First-principles data

hybrid DFT (HSE06) predicts that Bi1 O1 Rb1 Se1 (space group P4/nmm) has a calculated minimum vertical gap between the valence and conduction bands of 1.38 eV, a volumetric mass density of 5.38 g/cm³ and a decomposition energy (negative if stable) of 82 meV/atom.
hybrid DFT (HSE06) predicts that Al1 Na1 O8 Si3 (space group P-1) has a calculated minimum vertical gap between the valence and conduction bands of 6.95 eV.
hybrid DFT (HSE06) gives TiGeO4 (space group P2/c) a calculated minimum vertical gap between the valence and conduction bands of 4.25 eV.
hybrid DFT (HSE06) predicts that Br3 Cs1 Yb1 (space group Pm-3m) has a calculated minimum vertical gap between the valence and conduction bands of 2.99 eV.